crystal  system  functional  remark  defect-induced O 1s core-level binding-energy shift without final-state effects, for an individual atom 1.0 Å from the defect centre [eV]  defect-induced O 1s core-level binding-energy shift without final-state effects, for an individual atom 2.2 Å from the defect centre [eV]  defect-induced O 1s core-level binding-energy shift without final-state effects, for an individual atom 2.4 Å from the defect centre [eV]  defect-induced O 1s core-level binding-energy shift without final-state effects, for an individual atom 2.5 Å from the defect centre [eV]  defect-induced Hf 4f core-level binding-energy shift without final-state effects, for an individual atom 2.7 Å from the defect centre [eV]  defect-induced O 1s core-level binding-energy shift without final-state effects, for an individual atom 2.7 Å from the defect centre [eV]
layer of (001)-oriented m-HfO2 with an amorphous SiO2 underlayer  interstitial H (charge +1; 0.5 Å into the amorphous SiO2 from the interface; nearest its centre are H at 0.0 Å, O at 1.0 Å and O at 2.2 Å) in a stack  PBEsol on HSE06 geometries  atoms' shifts narrowly missed their lab check; one small model of the interface  1.85  0.55  0.54  0.30  0.93  0.50